First-principles data

[LDA] C14H4Br10 [P-1, no. 2], at p = 2 GPa: calculated E_g^dir = 2.426 eV
[HSE] CuAu-ordered GaCuS2: calculated E_g^dir = 1.782 eV [experiment: GaCuS2 (I-42d): band gap = 2.4 eV]
[DSH] ScHg2RbTe4 [I222, no. 23]: calculated E_g^dir = 2.694 eV
[B1WC] BiCs3O4 [Imm2, no. 44]: calculated E_g^dir = 3.570 eV
[HSE] Na2CsSbSe4 [I-42m, no. 121]: calculated E_g^dir = 2.732 eV, orientationally averaged effective hole mass (harmonic average) = 1.653 m₀
[LDA] SrPdF6 [R-3]: calculated E_g^dir = 2.295 eV
[HISS] ZrHf3O8 [Amm2, no. 38], +3% biaxial strain parallel to (001): calculated E_g^dir = 6.489 eV
[GGA-PBEsol] ZnN6 [C2, no. 5], +1.6% biaxial strain parallel to (010): calculated E_g^dir = 3.330 eV
[optB88-vdW] SnAlAgTe4 [I-4, no. 82]: calculated E_g^dir = 0.792 eV
[evGW0@r2SCAN] Ga2Al3NP4 [R3m]: calculated E_g^dir = 1.336 eV
[PBE0] In3CuP2Te2 [P-4m2, no. 115]: calculated E_g^dir = 1.226 eV
[HSE] Si2N2O [Cmc2_1, no. 36], strained +2.4% in shear between [100] and [001]: calculated E_g^dir = 6.609 eV, ΔE vs. the undeformed cell = 1.372 meV/atom, tangential stress = 1.546 GPa
[HSE] Ga4PAsSb2 [Amm2, no. 38], at p = 1 GPa: calculated E_g^dir = 0.772 eV
[HSE] K2LaSbTe3S [Pm]: calculated E_g^dir = 2.186 eV, orientationally averaged effective hole mass (harmonic average) = 0.942 m₀
[HISS] C34H54Se2 [P-1, no. 2]: calculated E_g^dir = 3.751 eV, orientationally averaged effective hole mass (harmonic average) = 2.982 m₀
[LDA] CuHg2AlTe4 [Pmn21], -3% uniaxial strain along [100] (remark: doubtful: the gap is so narrow that the bands may be crossed or inverted): calculated E_g^dir = 0.046 eV
[BEEF-vdW] PtSn2Se6 [P-3m1, no. 164]: calculated E_g^dir = 0.988 eV
[r2SCAN0] LaYSn2Sb2O12 [P31m], +2.25% biaxial strain in the (0001) plane: calculated E_g^dir = 4.377 eV
[HSE] Cd4Sn2S3Se3 [Cm], on the lattice of Pb4Sn2S3Se3 (remark: doubtful: the cells may differ in a second way, such as a distortion that only some of them made, so their differences needn't come from the stated change): calculated E_g^dir = 1.305 eV
[evGW0@r2SCAN] MoF6 [Pnma, no. 62], -0.75% uniaxial strain parallel to [001]: calculated E_g^dir = 8.186 eV
[GW (G0W0 from PBEsol)] C18Br6 [Fdd2, no. 43]: calculated E_g^dir = 2.651 eV
[r²SCAN] SnMg2Se4 [I-42m, no. 121]: calculated E_g^dir = 2.197 eV
[GGA-PBEsol] HgCd2MgS4 [I-42m, no. 121]: calculated E_g^dir = 1.126 eV
[optB86b-vdW] In2ZnMg3P2N8 [P1, no. 1]: calculated E_g^dir = 1.849 eV